According to DFT-LDA, tetragonal sodium metagallate (I-42d) has a computed bandgap of 2.75 eV.
According to hybrid DFT (HSE06), tetragonal Ga2GeS (I-42d) has a computed bandgap of 1.49 eV.